First-principles data

According to r2SCAN+rVV10, C4H12N2O13Si6 in C2/c has a number of electrons in occupied 2p states per C atom of 2.9, a C 2p-band center vs. VBM (occupied states) of -4.87 eV, a number of electrons in occupied 2p states per O atom of 5.2 and an O 2p-band center vs. VBM (occupied states) of -3.27 eV. At the DFT (r2SCAN) level, Co2Zr8C in C2/m shows a number of electrons in occupied 4d states per Zr atom of 3.1, an occupied Zr 4d band center relative to the Fermi level of -1.68 eV, a number of electrons in occupied 3d states per Co atom of 7.9, an occupied Co 3d band center relative to the Fermi level of -2.01 eV, a number of electrons in occupied 2p states per C atom of 3.3 and an occupied C 2p band center relative to the Fermi level of -3.05 eV. At the r2SCAN+rVV10 level, C12H13Br2OP in Cc shows a number of electrons in occupied 2p states per C atom of 2.9, a C 2p-band center vs. VBM (occupied states) of -4.12 eV, a number of electrons in occupied 1s states per H atom of 0.7, a H 1s-band center vs. VBM (occupied states) of -4.92 eV, a number of electrons in occupied 3p states per P atom of 1.8 and a P 3p-band center vs. VBM (occupied states) of -4.84 eV. At the r2SCAN+U level, MnNi3Y4O12 in P-1 shows a number of electrons in occupied 4d states per Y atom of 1.2, an Y 4d-band center vs. VBM (occupied states) of -3.33 eV, a number of electrons in occupied 3d states per Ni atom of 8.1, a Ni 3d-band center vs. VBM (occupied states) of -3.35 eV, a number of electrons in occupied 3d states per Mn atom of 4.8 and a Mn 3d-band center vs. VBM (occupied states) of -4.14 eV.